1. RuSi in #221, vacancy-mediated Cu diffusion, on Ru's site, paired with a vacancy of Ru: RPBE on r²SCAN geometries (remark: not checked against measurements; an upper bound; activation energies built on it missed their lab check) migration barrier (in all three dimensions) 3.23 eV, top of the highest hop in which the guest moves (above the lowest guest-vacancy pair) 1.64 eV